First-principles data

compound; space group; system; theory; result
Ti2Ag; I4/mmm, No. 139; -0.75% uniaxial strain parallel to [100]; EAM (force field); "strain-induced change in total energy 0.316 meV atom⁻¹; tension-positive uniaxial stress -0.769 GPa"
ordered Mg0.25Zn0.75S0.75Te0.25; P3m1, No. 156; +4.5% shear, axes [0001] and [1-100]; LDA; conduction-band effective mass 0.15 m_e
TaTiW2Co8; P3m1, No. 156; -; r2SCAN; "electronic density of states near the Fermi level (within about 0.4 eV) 1.390 states/eV per atom; modulus of rigidity (Hill average) 121.7 GPa; aggregate Young's modulus Y (VRH) 319.0 GPa; elastic stiffness c11 492.7 GPa; elastic stiffness c12 187.8 GPa; elastic stiffness c13 170.2 GPa"
La5PAs4; Immm; -; PET-MAD-S 1.6 (machine-learned potential); lowest zone-center optical phonon frequency (negative if imaginary) 67.15 cm^-1